amorphous SiO<sub>2</sub> with Si-bound CH<sub>3</sub> groups at an areal density of 4.1 nm⁻², (cyclopentadienyl)tris(dimethylamido)hafnium adsorbed, supercell area 1.45 nm², p<sub>gas</sub> = 10 Pa | transition-state theory on ωB97M-V//r2SCAN+rVV10 (remark: not checked against measurements; one patch of a glass that a learned potential made; the slab may have a lower form) | log10 of the equilibrium site occupancy (fraction of sites) by the intact molecule at 250 °C, neglecting reactions: -7.5
clean TiN(100), bis(ethylbenzene)molybdenum adsorbed on a full inhibitor layer of aniline (bound by aniline → C6H6N* + ½ H2; 4.5 per nm²), less one molecule per cell,, supercell area 1.78 nm², p<sub>gas</sub> = 10 Pa | transition-state theory on optB88-vdW//r2SCAN+rVV10 (remark: not checked against measurements; a structure isn't fully relaxed; with estimated vibrations) | log10 of the equilibrium site occupancy (fraction of sites) by the intact molecule at 250 °C, neglecting reactions: -4.6
Mo(110) (clean surface), MoO2Cl2 adsorbed on a full inhibitor layer of butanoic acid (bound by nPrCOOH → C4H7O* + O* + ½ H2; 3.9 per nm²), supercell area 1.54 nm², p<sub>gas</sub> = 10 Pa | transition-state theory on r2SCAN+rVV10 (remark: not checked against measurements; it binds more strongly between the inhibitors; the inhibitors move aside, over an unknown barrier; with estimated vibrations) | log10 of the equilibrium site occupancy (fraction of sites) by the intact molecule at 400 °C, neglecting reactions: -4.2
amorphous Si<sub>3</sub>N<sub>4</sub> film surface with NH<sub>2</sub> and NH site densities of 4.3 and 4.3 nm⁻², respectively, tetrakis(dimethylamido)hafnium adsorbed on a full inhibitor layer of dichlorodimethylsilane (bound by SiMe2Cl2 + H* → SiC2H6Cl* + HCl; 2.6 per nm²), less one molecule per cell,, supercell area 1.16 nm², p<sub>gas</sub> = 10 Pa | transition-state theory on optB88-vdW//r2SCAN+rVV10 (remark: not checked against measurements; one patch of a glass that a learned potential made; the slab has a lower form; with estimated vibrations) | log10 of the equilibrium site occupancy (fraction of sites) by the intact molecule at 250 °C, neglecting reactions: -5.2
a-WO<sub>3</sub> with 4.1 OH/nm² (W native oxide model), (cyclopentadienyl)trimethoxohafnium adsorbed, supercell area 1.46 nm², p<sub>gas</sub> = 10 Pa | transition-state theory on rev-vdW-DF2//r2SCAN+rVV10 (remark: not checked against measurements; a structure isn't fully relaxed; one patch of a glass that a learned potential made; the adsorbed molecule has a nearly broken bond) | log10 of the equilibrium site occupancy (fraction of sites) by the intact molecule at 250 °C, neglecting reactions: -4.3
Ru(0001) (clean surface), (2,4-dimethylpentadienyl)(ethylcyclopentadienyl)ruthenium adsorbed on a full inhibitor layer of butanethiol (bound by BuSH → C4H9S* + ½ H2; 5.7 per nm²), supercell area 1.57 nm², p<sub>gas</sub> = 10 Pa | transition-state theory on r2SCAN+rVV10 (remark: not checked against measurements; with estimated vibrations) | log10 of the equilibrium site occupancy (fraction of sites) by the intact molecule at 250 °C, neglecting reactions: -10.7
amorphous Al<sub>2</sub>O<sub>3</sub> surface with an OH density of 7.2 nm⁻², Mo(CO)6 adsorbed on a full inhibitor layer of butylamine (bound by BuNH2 + OH* → C4H10N* + H2O; 3.6 per nm²), supercell area 1.11 nm², p<sub>gas</sub> = 10 Pa | transition-state theory on optB88-vdW//r2SCAN+rVV10 (remark: not checked against measurements; one patch of a glass that a learned potential made; the slab has a lower form; with estimated vibrations) | log10 of the equilibrium site occupancy (fraction of sites) by the intact molecule at 250 °C, neglecting reactions: -7.0
hydroxylated ZrO<sub>2</sub>(-111) in the monoclinic phase, with 4.5 bridging OH/nm², HfCl4 adsorbed on a full inhibitor layer of butanethiol (bound by BuSH + OH* → C4H9S* + H2O; 3.0 per nm²), supercell area 1.33 nm², p<sub>gas</sub> = 10 Pa | transition-state theory on rev-vdW-DF2//r2SCAN+rVV10 (remark: not checked against measurements; with estimated vibrations) | log10 of the equilibrium site occupancy (fraction of sites) by the intact molecule at 250 °C, neglecting reactions: 0.0
Cu(111) (clean surface), HfCl4 adsorbed on a full inhibitor layer of butylamine (bound by BuNH2 → C4H10N* + ½ H2; 6.1 per nm²), less one molecule per cell,, supercell area 1.48 nm², p<sub>gas</sub> = 10 Pa | transition-state theory on rev-vdW-DF2//r2SCAN+rVV10 (remark: not checked against measurements; the adsorbed precursor has a lower state, perhaps behind a barrier; with estimated vibrations) | log10 of the equilibrium site occupancy (fraction of sites) by the intact molecule at 250 °C, neglecting reactions: -9.4
bare W(110), dicarbonyl(cyclopentadienyl)(ethyl)ruthenium adsorbed, 1.13 nm² cell, gas at 10 Pa | transition-state theory on rev-vdW-DF2//r2SCAN+rVV10 (remark: this method missed its lab check on desorption) | log10 of the equilibrium site occupancy (fraction of sites) by the intact molecule at 250 °C, neglecting reactions: 0.0
amorphous Ta<sub>2</sub>O<sub>5</sub> surface with an OH density of 4.7 nm⁻², ethanol adsorbed, supercell area 1.27 nm², p<sub>gas</sub> = 10 Pa | transition-state theory on r2SCAN+rVV10 (remark: not checked against measurements; one patch of a glass that a learned potential made; the slab has a lower form) | log10 of the equilibrium site occupancy (fraction of sites) by the intact molecule at 250 °C, neglecting reactions: -2.2
amorphous HfO<sub>2</sub> surface with an OH density of 6.7 nm⁻², HfCl4 adsorbed on a full inhibitor layer of hexanethiol (bound by HexSH + OH* → C6H13S* + H2O; 4.2 per nm²), less one molecule per cell,, supercell area 1.19 nm², p<sub>gas</sub> = 10 Pa | transition-state theory on optB88-vdW//r2SCAN+rVV10 (remark: not checked against measurements; one patch of a glass that a learned potential made; with estimated vibrations) | log10 of the equilibrium site occupancy (fraction of sites) by the intact molecule at 250 °C, neglecting reactions: 0.0
amorphous InGaZnO4 with 6.9 OH per nm², MoO2Cl2 adsorbed on a full inhibitor layer of (dimethylamino)trimethylsilane (bound by SiMe3(NMe2) + H* → SiC3H9* + C2H7N; 3.4 per nm²), less one molecule per cell,, 1.16 nm² cell, gas at 10 Pa | transition-state theory on optB88-vdW//r2SCAN+rVV10 (remark: not checked against measurements; one patch of a glass that a learned potential made; the slab has a lower form; with estimated vibrations) | log10 of the equilibrium site occupancy (fraction of sites) by the intact molecule at 400 °C, neglecting reactions: -3.6
Cu<sub>2</sub>O(100) with 5.6 bridging OH per 100 Å² (model for the native oxide on copper), dicarbonyl(methylcyclopentadienyl)(nitrosyl)molybdenum adsorbed, supercell area 1.43 nm², p<sub>gas</sub> = 10 Pa | transition-state theory on HSE06-D3(BJ)//r2SCAN+rVV10 (remark: not checked against measurements) | log10 of the equilibrium site occupancy (fraction of sites) by the intact molecule at 250 °C, neglecting reactions: -5.0
amorphous TiO2 with 4.1 OH per nm², H2 adsorbed on a full inhibitor layer of (dimethylamino)trimethylsilane (bound by SiMe3(NMe2) + H* → SiC3H9* + C2H7N; 3.4 per nm²), 1.46 nm² cell, gas at 10 Pa | transition-state theory on ωB97M-V//r2SCAN+rVV10 (remark: r2SCAN+rVV10 missed its lab check on layers' densities and losses; one patch of a glass that a learned potential made) | log10 of the equilibrium site occupancy (fraction of sites) by the intact molecule at 250 °C, neglecting reactions: -7.8
AlN(0001), with NH2 on three in four of the top Al atoms and NH3 on the rest, carrying the product of Ru(tmm)(CO)3 → Ru(tmm)(CO)2* + CO, H2 adsorbed, supercell area 1.00 nm², p<sub>gas</sub> = 10 Pa | transition-state theory on rev-vdW-DF2//r2SCAN+rVV10 (remark: not checked against measurements; the polar slab has an unscreened field; the precursor's own reaction is doubtful) | log10 of the equilibrium site occupancy (fraction of sites) by the intact molecule at 250 °C, neglecting reactions: -7.1
2×1-reconstructed Si(100) with both atoms of each dimer terminated by one H apiece, tricarbonyl(1,3-cyclohexadiene)ruthenium adsorbed, supercell area 1.18 nm², p<sub>gas</sub> = 10 Pa | transition-state theory on ωB97M-V//r2SCAN+rVV10 (remark: not checked against measurements) | log10 of the equilibrium site occupancy (fraction of sites) by the intact molecule at 250 °C, neglecting reactions: -9.0